Task: estimate the r²SCAN result for ZrFeP (#189).
Answer: shear modulus 100 GPa and Young's modulus 251 GPa

Q: What does r²SCAN give for Pd6SnSi2 (#174)?
A: The shear modulus is 50 GPa and the Young's modulus is 137 GPa.

Q: What does r²SCAN+rVV10 give for InHf2GeTe2 (#164)?
A: The shear modulus is 31 GPa and the Young's modulus is 80 GPa.

Task: estimate the r²SCAN result for Na2ReO4 (#139).
Answer: shear modulus 52 GPa and Young's modulus 134 GPa